Computed values

[r2SCAN+rVV10] GaN (wurtzite), Mg content 4.17% and Si content 4.17% of cation sites, stress-free, one quasi-random Ga44Mg2Si2N48 cell, uniform polarization reversal through the layered hexagonal structure: VTS per cation = 21.99 Å^3, c/a ratio in the transition-state geometry = 1.410, calculated band gap Eg (at the transition state) = 1.93 eV